Calculated properties

[HISS] O vacancy with added S near the amorphous SiO₂/amorphous InGaZnO₄ interface (model 2), z = 3.2 Å into amorphous InGaZnO₄, with z = 0 at interface 1 (remark: one site in one model; a nearby site is lower; a lower state of another sort isn't counted; a lower structure may be missing; not checked against measurements): passivation reaction energy (negative if exothermic) exchanging atoms with orthorhombic S8 (Fermi level at mid-gap of amorphous InGaZnO4) = -0.37 eV, passivation reaction energy (negative if exothermic) from H2S, releasing H2 (Fermi level at mid-gap of amorphous InGaZnO4) = 0.12 eV